Cd2InGa3O8 in R-3m, on the lattice of Zn2InGa3O8 by r²SCAN -> mean NN distance 1.981 angstrom, ⟨d⟩ from the Cd site to its 4 NNs 2.079 angstrom
C6Br4O6Ru2 in C2/m, No. 12 by rVV10 (remark: without LO-TO splitting) -> highest optical phonon frequency at Γ 2083 cm-1